Simulation summary

Formula & Symmetry & System & Method & Highest long-lived on-site d-electron moment in the paramagnetic (PM) phase [μ_B] & max. d-shell μ$_{inst}$ [μ_B] \\
\hline
tetragonal Cu$_2$MnSiS$_4$(100) & I$\bar{4}$2m & t$_{film}$ = 10.6 Å & PBEsol+DMFT & 4.685 & 4.720 \\